Computed values

- Sb1 Sr1 Ti1 (I4/mmm), under biaxial strain of +1% in the (110) plane: HSE06 hybrid DFT density of states within about 0.2 eV of the Fermi energy 0.608 states/eV per atom, strain-induced change in total energy 1.798 meV atom⁻¹, mean in-plane stress σ∥ (positive = tensile) 0.985 GPa
- C2 Fe1 Mn1 Y4 Zn2 (I4/mmm): HSE06 hybrid DFT density of states within about 0.4 eV of the Fermi energy 0.437 states/eV per atom, spin polarization ratio near the Fermi energy 25.29 %, largest atomic spin magnetic moment 3.688 μB
- L12 CrPd3: HSE06 hybrid DFT (remark: not the ground state; without LO-TO splitting) highest optical phonon frequency at Γ 205 cm^-1
- MoCu2 (P4/mmm): rev-vdW-DF2 (remark: doubtful) mean carrier speed at the Fermi energy 4.451 10⁵ m/s
- Mo1 Nb4 Ta1 (Cmmm): HSE06 hybrid DFT cell volume per atom 17 A^3/atom
- Br6 Cu2 Te1 (R-3), -1.2% [1-100] uniaxial strain: r2SCAN meta-GGA computed minimum direct band gap 1.595 eV
- C2 Nb3 P2 Zr1 (P3m1): PET-MAD-S 1.6 (machine-learned potential) cell volume per atom 14 A^3/atom
- W3MoN4 (Pm): GGA-PBEsol cell volume per atom 12 A^3/atom
- chalcopyrite CdSiP2: PET-OMAD-S (machine-learned potential) G_VRH 37.85 GPa, Hill-averaged Young's modulus 98.29 GPa, elastic stiffness constant C11 120.5 GPa, elastic stiffness constant C12 64.46 GPa, elastic stiffness constant C13 64.90 GPa, elastic stiffness constant C33 104.5 GPa
- B2 C1 Lu1 Ni2 (I4/mmm), +0.5% [001] uniaxial strain: r2SCAN meta-GGA a 3.432 Å, unit-cell parameter c 10.62 Å, crystal density 8.652 g/cm³, avg. NN distance rNN 1.841 Å, distance from lutetium to the closest atom in its first coordination shell 2.427 Å, first-shell Lu bond distance (max.) 2.427 Å [experimental value: unstrained B2 C1 Lu1 Ni2 (I4/mmm): a = 3.472 Å (298 K)]
- Ag1 Ga1 Zn2 (R3m), shear strain of +1.12% between the [1-100] and [11-20] directions: r2SCAN+rVV10 computed bandgap energy 0.0 eV
- Cs1 H6 Ir1 Sr1 (F-43m): GGA-PBEsol average electron effective mass 0.94 mₑ
- Cd2 Hg1 S1 Se2 (P1): r2SCAN meta-GGA crystal density 6.114 g/cm³, avg. NN distance rNN 2.588 Å, a 7.424 Å, lattice parameter b 7.426 Å, unit-cell parameter c 7.426 Å, average distance d_avg from Cd to the 4 nearest atoms 2.615 Å
- BaAg2Al3 (P6/mmm): optB88-vdW cell volume per atom 22 A^3/atom
- In1 O6 Sc1 Zn3 (R3m): PET-MAD-S 1.6+D3(BJ) (machine-learned potential) (remark: without LO-TO splitting) highest optical phonon frequency at Γ 751 cm^-1
- S2 Se4 Si1 Sn2 (P3m1), 3 GPa: r2SCAN+D3(BJ) lowest ω_opt(Γ) (< 0 if imaginary) 27.92 cm^-1
- Hf5S3Se5Te2 (P3m1): SCAN computed bandgap energy 0.0 eV
- Au1 K5 O2 Te1 (P4/mmm): PBEsol+D3 ΔEf -1.0 eV/atom
- Mg1 Se1 Te1 Zn1 (I2_12_12_1), 8 GPa: HSE06 hybrid DFT lowest ω_opt(Γ) (< 0 if imaginary) 43.59 cm^-1
- Ca3 Mg3 N4 (C2): GGA-PBEsol average electron effective mass 0.16 mₑ
- CaLaGaSi (Amm2): PET-MAD-S 1.6 (machine-learned potential) (remark: without LO-TO splitting) highest optical phonon frequency at Γ 251 cm^-1
- Ge1 I2 Sr4 Te1 (P2/m): PET-OMAD-S (machine-learned potential) G_VRH 12.41 GPa, Hill-averaged Young's modulus 31.41 GPa, νH 0.266, polycrystalline longitudinal sound velocity 2.940 km s⁻¹, speed of sound (shear waves, polycrystal) 1.661 km s⁻¹, θD from the mean sound velocity 164.9 K
- Al1 Bi1 Se1 (P2_1/m), -1.2% [010] uniaxial strain: r2SCAN+D3(BJ) lowest ω_opt(Γ) (< 0 if imaginary) 50.11 cm^-1
- Ta4V2C3 (P3m1), on the lattice of Ta4Nb2C3: HSE12s+SOC computed bandgap energy 0.0 eV